First-principles data

Cd₄SeS₃ (Pmn2₁) | r²SCAN+rVV10 | mean on site force constant (Cd) 96 N/m | mean on site force constant (Se) 122 N/m | mean on site force constant (S) 127 N/m
β-La₂WO₆ | r2SCAN | mean on site force constant (La) 182 N/m | mean on site force constant (W) 650 N/m | mean on site force constant (O) 198 N/m
3R-MoTe₂ | r²SCAN+rVV10 | mean on site force constant (Mo) 271 N/m | mean on site force constant (Te) 161 N/m
Zr₂FeNiSb₂ (I4̄2d) | r2SCAN | mean on site force constant (Zr) 187 N/m | mean on site force constant (Fe) 187 N/m | mean on site force constant (Ni) 139 N/m | mean on site force constant (Sb) 189 N/m
CoGe(BO₃)₂ (R3̄) | r²SCAN+U | mean on site force constant (Co) 163 N/m | mean on site force constant (Ge) 428 N/m | mean on site force constant (B) 625 N/m | mean on site force constant (O) 371 N/m
Ca₃SnTe₄ (P4/mmm) | r²SCAN+rVV10 | mean on site force constant (Ca) 62 N/m | mean on site force constant (Sn) 43 N/m | mean on site force constant (Te) 68 N/m
Mg5CdS6 (C2/m) | r2SCAN | mean on site force constant (Mg) 73 N/m | mean on site force constant (Cd) 83 N/m | mean on site force constant (S) 103 N/m
Ag₃PdSc₃O₈ (C2/m) | r2SCAN | mean on site force constant (Ag) 123 N/m | mean on site force constant (Pd) 521 N/m | mean on site force constant (Sc) 238 N/m | mean on site force constant (O) 198 N/m
Y3NS3 (Pnma) | r2SCAN | mean on site force constant (Y) 158 N/m | mean on site force constant (N) 193 N/m | mean on site force constant (S) 106 N/m
MgNb₂O₆ (P2₁/c) | r2SCAN | mean on site force constant (Mg) 183 N/m | mean on site force constant (Nb) 492 N/m | mean on site force constant (O) 226 N/m
rock-salt GaN (Fm-3m) | r2SCAN | mean on site force constant (Ga) 199 N/m | mean on site force constant (N) 192 N/m
BaCuF₅ (Immm) | r2SCAN | mean on site force constant (Ba) 72 N/m | mean on site force constant (Cu) 527 N/m | mean on site force constant (F) 124 N/m
K2MgF4 (I4/mmm) | r2SCAN | mean on site force constant (K) 49 N/m | mean on site force constant (Mg) 209 N/m | mean on site force constant (F) 89 N/m
ZnInAlSe₄ (I4̄) | r²SCAN+rVV10 | mean on site force constant (Zn) 97 N/m | mean on site force constant (In) 146 N/m | mean on site force constant (Al) 174 N/m | mean on site force constant (Se) 132 N/m
AuSbSe (Cm) | r²SCAN+rVV10 | mean on site force constant (Au) 126 N/m | mean on site force constant (Sb) 112 N/m | mean on site force constant (Se) 92 N/m
NiAs-type MnSe (P6₃/mmc) | r2SCAN | mean on site force constant (Mn) 60 N/m | mean on site force constant (Se) 96 N/m
half-Heusler TiCoSb (F4̄3m) | r2SCAN | mean on site force constant (Ti) 169 N/m | mean on site force constant (Co) 194 N/m | mean on site force constant (Sb) 220 N/m
KGe₃TaO₉ (P6̄c2) | r2SCAN | mean on site force constant (K) 20 N/m | mean on site force constant (Ge) 603 N/m | mean on site force constant (Ta) 530 N/m | mean on site force constant (O) 285 N/m
Tm₂Cu₂In (P4/mbm) | r2SCAN | mean on site force constant (Tm) 94 N/m | mean on site force constant (Cu) 74 N/m | mean on site force constant (In) 70 N/m
full-Heusler Fe₂TiGe (Fm3̄m) | r2SCAN | mean on site force constant (Fe) 226 N/m | mean on site force constant (Ti) 233 N/m | mean on site force constant (Ge) 205 N/m
Pr3Au3Bi4 (I-43d) | r²SCAN+rVV10 | mean on site force constant (Pr) 84 N/m | mean on site force constant (Au) 94 N/m | mean on site force constant (Bi) 103 N/m
CrH₂C₄PO₄ (Cmce) | r²SCAN+rVV10 | mean on site force constant (Cr) 682 N/m | mean on site force constant (H) 140 N/m | mean on site force constant (C) 703 N/m | mean on site force constant (P) 409 N/m | mean on site force constant (O) 580 N/m
BaTm₂O₄ (Pnma) | r2SCAN | mean on site force constant (Ba) 132 N/m | mean on site force constant (Tm) 239 N/m | mean on site force constant (O) 145 N/m
LiYW₂O₈ (P2/c) | r2SCAN | mean on site force constant (Li) 38 N/m | mean on site force constant (Y) 207 N/m | mean on site force constant (W) 815 N/m | mean on site force constant (O) 263 N/m
rock-salt RbI | r²SCAN+rVV10 | mean on site force constant (Rb) 26 N/m | mean on site force constant (I) 26 N/m
Fr₂TcF₆ (P3̄m1) | r2SCAN | mean on site force constant (Fr) 34 N/m | mean on site force constant (Tc) 653 N/m | mean on site force constant (F) 120 N/m
CaNb4O11 (P6322) | r2SCAN | mean on site force constant (Ca) 83 N/m | mean on site force constant (Nb) 439 N/m | mean on site force constant (O) 217 N/m
Ba2Ho(BO3)2Cl (P21/m) | r2SCAN | mean on site force constant (Ba) 93 N/m | mean on site force constant (Ho) 259 N/m | mean on site force constant (B) 620 N/m | mean on site force constant (O) 303 N/m | mean on site force constant (Cl) 37 N/m
NiFe₂(PO₄)₂ (P2₁/c) | r²SCAN+U | mean on site force constant (Ni) 198 N/m | mean on site force constant (Fe) 156 N/m | mean on site force constant (P) 986 N/m | mean on site force constant (O) 335 N/m
Ba2AuN (R-3m) | r²SCAN+rVV10 | mean on site force constant (Ba) 76 N/m | mean on site force constant (Au) 28 N/m | mean on site force constant (N) 54 N/m
LaNi₂Si (R3̄m) | r2SCAN | mean on site force constant (La) 72 N/m | mean on site force constant (Ni) 126 N/m | mean on site force constant (Si) 149 N/m
RbFeS₂ (C2/c) | r²SCAN+rVV10 | mean on site force constant (Rb) 28 N/m | mean on site force constant (Fe) 206 N/m | mean on site force constant (S) 121 N/m